Calculated properties

Task: estimate the ωB97M-V//r2SCAN+rVV10 result for the reaction In(CF3COO)2* + F* + CF3COOH(g) → In(CF3COO)3* + HF(g) at a top In atom (originally bonded to 6 F) on (01$\bar{1}$2)-oriented InF$_{3}$ surface (1.17 nm² slab cell) (remark: not checked against measurements; a state may be metastable).
Answer: reaction energy of the ligand's uptake 0.26 eV

Q: What does r2SCAN+rVV10 give for the reaction Ga(C2H5)2* + F* + Zn(C2H5)2(g) → Ga(C2H5)3* + ZnF(C2H5)(g) at a top Ga atom (originally bonded to 5 F) on GaF$_{3}$(01$\bar{1}$2) at its fivefold site (2.01 nm² slab cell) (remark: not checked against measurements; a state may be metastable)?
A: The reaction energy of the ligand's uptake is 0.65 eV.

Task: estimate the r2SCAN+rVV10 result for the reaction Co(OH)* + Cl* + H2O(g) → Co(OH)2* + HCl(g) at a top Co atom (originally bonded to 5 Cl) on (10$\bar{1}$4)-oriented CoCl$_{2}$ surface (1.49 nm² slab cell) (remark: not checked against measurements; a structure isn't fully relaxed).
Answer: reaction energy of the ligand's uptake 0.49 eV

Task: estimate the rev-vdW-DF2//r2SCAN+rVV10 result for the reaction Sn(C2H5)3* + F* + C2H6(g) → Sn(C2H5)4* + HF(g) at a top Sn atom (originally bonded to 5 O and 1 F) on fluorinated rutile SnO2(110), with 9.3 F per nm² (1.29 nm² cell) (remark: not checked against measurements; a state may be metastable; sensitive to the slab's thickness).
Answer: reaction energy of the ligand's uptake 2.26 eV

Q: What does ωB97M-V//r2SCAN+rVV10 give for the reaction Hf(OCH3)3* + F* + CH3OH(g) → Hf(OCH3)4* + HF(g) at a top Hf atom (originally bonded to 6 F) on ($\bar{1}$11)-oriented HfF$_{4}$ surface (1.78 nm² slab cell) (remark: not checked against measurements; a state may be metastable)?
A: The reaction energy of the ligand's uptake is 0.41 eV.

Q: What does HSE06-D3(BJ)//r2SCAN+rVV10 give for the reaction Al* + F* + Hacac(g) → Al(acac)* + HF(g) at a top Al atom (originally bonded to 6 F) on sixfold-coordinated site on the α-AlF$_{3}$ (01$\bar{1}$2) surface (1.92 nm² slab cell) (remark: not checked against measurements)?
A: The reaction energy of the ligand's uptake is -1.23 eV.

Task: estimate the RPBE//r2SCAN+rVV10 result for the reaction Y* + CH3COOH(g) → Y(CH3COO)* + H* (on O) at a top Y atom (originally bonded to 5 O) on bare bixbyite Y2O3(111) (1.94 nm² cell) (remark: not checked against measurements; a state may be metastable).
Answer: reaction energy of the ligand's uptake -1.81 eV

Task: estimate the HSE06-D3(BJ)//r2SCAN+rVV10 result for the reaction La(acnac)2* + F* + Hacnac(g) → La(acnac)3* + HF(g) (acnac = 4-iminopent-2-en-2-olate) at a top La atom (originally bonded to 9 F) on (0001)-oriented LaF$_{3}$ surface (1.33 nm² slab cell) (remark: not checked against measurements; a state may be metastable; crowded by its periodic images).
Answer: reaction energy of the ligand's uptake 1.18 eV

Q: What does rev-vdW-DF2//r2SCAN+rVV10 give for the reaction Fe* + Hhfac(g) → Fe(hfac)* + 0.5 H2(g) at the added Fe atom (originally bonded to 4 Fe) on (110) surface of iron with one adatom (1.44 nm² slab cell) (remark: not checked against measurements)?
A: The reaction energy of the ligand's uptake is -2.50 eV.

Task: estimate the HSE06-D3(BJ)//r2SCAN+rVV10 result for the reaction Sn* + CH3CN(g) → Sn(CH3CN)* at a top Sn atom (originally bonded to 6 F) on SnF4(001) (1.65 nm² cell) (remark: not checked against measurements).
Answer: reaction energy of the ligand's uptake -0.81 eV

Task: estimate the HSE06-D3(BJ)//r2SCAN+rVV10 result for the reaction Li* + N2H4(g) → Li(N2H4)* at a top Li atom (originally bonded to 5 F) on LiF(100) (1.18 nm² cell) (remark: not checked against measurements).
Answer: reaction energy of the ligand's uptake -0.56 eV

Q: What does RPBE//r2SCAN+rVV10 give for the reaction Hf(C2H5)2* + F* + Zn(C2H5)2(g) → Hf(C2H5)3* + ZnF(C2H5)(g) at a top Hf atom (originally bonded to 6 F; already out on the surface, 6.3 Å from its lattice site) on fluorinated ($\bar{1}$11) surface of monoclinic HfO$_{2}$ with 18.3 F atoms per nm² (1.31 nm² supercell with the surface rebuilt) (remark: not checked against measurements; the surface has many rebuilt forms, and lower ones may exist; the surface is metastable, as it has a lower form)?
A: The reaction energy of the ligand's uptake is 1.51 eV.

Task: estimate the r2SCAN+rVV10 result for the reaction Zn(N2H4)* + N2H4(g) → Zn(N2H4)2* at a top Zn atom (originally bonded to 5 F) on (110)-oriented ZnF$_{2}$ surface (1.65 nm² slab cell) (remark: not checked against measurements; a state may be metastable).
Answer: reaction energy of the ligand's uptake -0.77 eV

Q: What does r2SCAN+rVV10 give for the reaction Pd* + NMe3(g) → Pd(NMe3)* at a top Pd atom (originally bonded to 4 Cl) on (110) face of alpha-PdCl$_{2}$ (1.55 nm² slab cell) (remark: not checked against measurements; a state may be metastable)?
A: The reaction energy of the ligand's uptake is -0.50 eV.

Q: What does rev-vdW-DF2//r2SCAN+rVV10 give for the reaction Zr(HCOO)2* + F* + HCOOH(g) → Zr(HCOO)3* + HF(g) at a top Zr atom (originally bonded to 6 F) on β-phase ZrF$_{4}$($\bar{1}$11) (1.80 nm² slab cell) (remark: not checked against measurements)?
A: The reaction energy of the ligand's uptake is -0.06 eV.

Q: What does r2SCAN+rVV10 give for the reaction Mn* + Cl* + H2O(g) → Mn(OH)* + HCl(g) at a top Mn atom (originally bonded to 5 Cl) on (10$\bar{1}$4)-oriented MnCl$_{2}$ surface (1.58 nm² slab cell) (remark: not checked against measurements)?
A: The reaction energy of the ligand's uptake is 0.34 eV.

Q: What does RPBE//r2SCAN+rVV10 give for the reaction Sc* + F* + HI(g) → ScI* + HF(g) at a top Sc atom (originally bonded to 6 F) on sixfold-coordinated site on ScF$_{3}$(100) (1.62 nm² slab cell) (remark: not checked against measurements)?
A: The reaction energy of the ligand's uptake is 0.94 eV.

Task: estimate the RPBE//r2SCAN+rVV10 result for the reaction Ni* + F* + HCOOH(g) → Ni(HCOO)* + HF(g) at a top Ni atom (originally bonded to 5 F) on (110)-oriented NiF$_{2}$ surface (1.20 nm² slab cell) (remark: not checked against measurements).
Answer: reaction energy of the ligand's uptake -0.21 eV

Q: What does RPBE//r2SCAN+rVV10 give for the reaction Ga(Me2amd)* + Cl* + H(Me2amd)(g) → Ga(Me2amd)2* + HCl(g) (Me2amd = N,N'-dimethylacetamidinate) at a top Ga atom (originally bonded to 3 N and 2 Cl) on GaN(0001) with Cl at three quarters of a monolayer relative to the top Ga layer (1.05 nm² slab cell) (remark: not checked against measurements; a state may be metastable; the polar slab has an unscreened field)?
A: The reaction energy of the ligand's uptake is 2.27 eV.

Q: What does ωB97M-V//r2SCAN+rVV10 give for the reaction HfI* + F* + HI(g) → HfI2* + HF(g) at a top Hf atom (originally bonded to 6 F) on amorphous HfOF$_{2}$ model (1.39 nm² slab cell) (remark: not checked against measurements; a state may be metastable; one site of one small amorphous model)?
A: The reaction energy of the ligand's uptake is 0.36 eV.

Q: What does ωB97M-V//r2SCAN+rVV10 give for the reaction In(OiPr)* + F* + iPrOH(g) → In(OiPr)2* + HF(g) at a top In atom (originally bonded to 3 O and 3 F) on fluorinated (111)-oriented slab of bixbyite In$_{2}$O$_{3}$ with 3.4 × 10¹⁴ fluorine atoms per cm² (1.78 nm² slab cell) (remark: not checked against measurements)?
A: The reaction energy of the ligand's uptake is -0.07 eV.

Task: estimate the ωB97M-V//r2SCAN+rVV10 result for the reaction TiH* + F* + H2(g) → TiH2* + HF(g) at a top Ti atom (originally bonded to 4 O and 2 F) on fluorinated anatase TiO2(101), with 10.3 F per nm² (1.16 nm² cell) (remark: not checked against measurements; a state may be metastable).
Answer: reaction energy of the ligand's uptake 1.48 eV

Task: estimate the r2SCAN+rVV10 result for the reaction Ag* + Cl* + Hhfac(g) → Ag(hfac)* + HCl(g) at a top Ag atom (originally bonded to 4 Cl) on AgCl(100) (1.81 nm² cell) (remark: not checked against measurements; includes a rearrangement of the surface; the whole slab distorted, so it may not be the real surface).
Answer: reaction energy of the ligand's uptake 0.73 eV

Q: What does ωB97M-V//r2SCAN+rVV10 give for the reaction Al(acnac)2* + F* + Hacnac(g) → Al(acnac)3* + HF(g) (acnac = 4-iminopent-2-en-2-olate) at a top Al atom (originally bonded to 3 F and 3 O) on fluorine-passivated α-Al$_{2}$O$_{3}$(0001) with 10.2 fluorine atoms per nm² (1.37 nm² supercell with the surface rebuilt) (remark: not checked against measurements; a state may be metastable; crowded by its periodic images; the surface has many rebuilt forms, and lower ones may exist)?
A: The reaction energy of the ligand's uptake is -0.13 eV.

Task: estimate the RPBE//r2SCAN+rVV10 result for the reaction Cr(acac)2* + F* + Sn(acac)2(g) → Cr(acac)3* + SnF(acac)(g) at a top Cr atom (originally bonded to 5 F) on CrF$_{3}$(01$\bar{1}$2) at its fivefold site (1.27 nm² slab cell) (remark: not checked against measurements; a state may be metastable; crowded by its periodic images; its electronic state is in doubt).
Answer: reaction energy of the ligand's uptake 0.71 eV

Task: estimate the HSE06-D3(BJ)//r2SCAN+rVV10 result for the reaction Zn(py)* + pyridine(g) → Zn(py)2* (py = pyridine) at a top Zn atom (originally bonded to 4 Cl) on (100) surface of δ-ZnCl$_{2}$ (1.82 nm² slab cell) (remark: not checked against measurements).
Answer: reaction energy of the ligand's uptake -0.83 eV

Task: estimate the r2SCAN+rVV10 result for the reaction La* + CH3COOH(g) → La(CH3COO)* + H* (on O) at a top La atom (originally bonded to 6 O) on clean (0001) face of hexagonal-phase La$_{2}$O$_{3}$ (1.20 nm² slab cell) (remark: not checked against measurements).
Answer: reaction energy of the ligand's uptake -1.93 eV

Task: estimate the RPBE//r2SCAN+rVV10 result for the reaction Si(acac)2* + Hacac(g) → Si(acac)3* + H* (on O) at a top Si atom (originally bonded to 4 O) on a-SiO$_{2}$ with 1.4 free OH/nm² (1.45 nm² slab cell) (remark: not checked against measurements; a state may be metastable; another Si also takes a fifth neighbour, which the equation doesn't show; crowded by its periodic images; one patch of a glass that a learned potential made; the site is in a strained three-membered ring; the surface is metastable, as it has a lower form).
Answer: reaction energy of the ligand's uptake 0.27 eV

Task: estimate the HSE06-D3(BJ)//r2SCAN+rVV10 result for the reaction Ba(NMe2)* + F* + HNMe2(g) → Ba(NMe2)2* + HF(g) at a top Ba atom (originally bonded to 7 F) on (111)-oriented BaF$_{2}$ surface (1.48 nm² slab cell) (remark: not checked against measurements).
Answer: reaction energy of the ligand's uptake 2.07 eV

Task: estimate the ωB97M-V//r2SCAN+rVV10 result for the reaction PbI* + F* + HI(g) → PbI2* + HF(g) at a top Pb atom (originally bonded to 7 F) on β-phase PbF$_{2}$(111) (1.35 nm² slab cell) (remark: not checked against measurements; may include a rearrangement of the surface).
Answer: reaction energy of the ligand's uptake -0.54 eV

Task: estimate the HSE06-D3(BJ)//r2SCAN+rVV10 result for the reaction Ga* + iPrOH(g) → Ga(OiPr)* + H* (on O) at a top Ga atom (originally bonded to 3 O) on adsorbate-free β-Ga$_{2}$O$_{3}$(010) (1.37 nm² slab cell) (remark: not checked against measurements; a state may be metastable; the surface is metastable, as it has a lower form).
Answer: reaction energy of the ligand's uptake -3.26 eV

Q: What does ωB97M-V//r2SCAN+rVV10 give for the reaction Sr* + F* + CH3COOH(g) → Sr(CH3COO)* + HF(g) at a top Sr atom (originally bonded to 7 F) on (111)-oriented SrF$_{2}$ surface (1.29 nm² slab cell) (remark: not checked against measurements)?
A: The reaction energy of the ligand's uptake is 0.18 eV.